First-principles data

Crystal & Symmetry & Case & Theory & Specific surface energy [J m⁻²] \\
\hline
Ti3C2As & P63/mmc & (0001) slab & DFT (r2SCAN) & 1.50 \\
Ca3Au2Bi2 & Immm & (001) slab & r2SCAN+rVV10 & 0.54 \\
Ba2Ga3Ge & Fmmm & (012) surface & r2SCAN+rVV10 & 0.81 \\
Mg3HgZn12Te16 & I-4m2 & (100) slab & DFT (r2SCAN) & 0.31 \\